Within DFT (r2SCAN), In2Al2P3As in Cm is found to have an average bond length from Al to its 4 closest atoms of 2.400 Å.